First-principles data

Task: estimate the PBE result for a neutral Si-on-Ni antisite in W2Ni3Si (P63/mmc) (36-atom cell).
Answer: density of states within about 0.4 eV of the Fermi level 0.794 states/eV per atom, spin polarisation near the Fermi level -3.89 % and largest spin moment on one atom 0.225 μB

Q: What does PBEsol give for Fe replacing Co (Fe(Co)) in CoPt₂Ni (Cmmm, #65) (12.5% Fe-doped)?
A: The density of states within about 0.4 eV of the Fermi level is 1.252 states/eV per atom, the spin polarisation near the Fermi level is -45.91 %, the net spin moment of the cell is 27.71 μB and the largest spin moment on one atom is 2.993 μB.